Computed values

bare (110)-oriented molybdenum surface, reacted SiH2Cl2 (split into SiH2 (on Mo) and 2 × Cl (on Mo)), areal coverage of 0.89 per square nanometer by r2SCAN on r2SCAN+rVV10 geometries (remark: other products may be lower) -> work function with the adsorbate present 4.52 eV